DFT results

* GaB2N2P (P3m1): HSE06+D3(BJ) calculated band gap Eg 0.00 eV
* antiperovskite Ca3SnO (Pm-3m), +2.25% biaxial strain in the (110) plane, other dimensions held: r²SCAN0 calculated band gap Eg 1.23 eV
* Hf3PtSe8 (P-3m1), +0.8% biaxial strain in the (0001) plane: HSE06+D3(BJ) calculated band gap Eg 0.36 eV
* In5As4Sb (R3m), +1.5% uniaxial strain along [11-20]: r²SCANh calculated band gap Eg 0.00 eV
* half-Heusler NbRuSb, -2.4% biaxial strain in the (001) plane: WC calculated band gap Eg 0.24 eV
* Sc6Cr2InS3 (C2/m): r²SCAN+SOC (remark: not the ground state) calculated band gap Eg 0.00 eV
* LaRh2Li4 (I4/mmm): HSE06 calculated band gap Eg 0.00 eV
* Cu2Ga2S5 (P-3m1): rVV10 calculated band gap Eg 0.00 eV
* Rb2Sc2F4BrCl3 (I4mm): LDA calculated band gap Eg 3.89 eV
* RbY2TlS4 (P-6m2), on the lattice of RbY2TlSe4: DD-r²SCANH calculated band gap Eg 3.23 eV
* Y2VAsO8 (I-4m2): mBEEF calculated band gap Eg 3.82 eV
* CsK2InCl4 (P2/m): PBEsol calculated band gap Eg 3.30 eV
* Sr2CaCu (P4mm), on the lattice of Sr2CaAu: HSE06 calculated band gap Eg 0.00 eV
* In2Al2NP3 (Amm2): HISS calculated band gap Eg 0.50 eV
* CaSnSSe (Pmm2), on the lattice of SrSnSSe: TASK calculated band gap Eg 0.71 eV
* KIrSe2 (R-3m): RS-DDH calculated band gap Eg 1.68 eV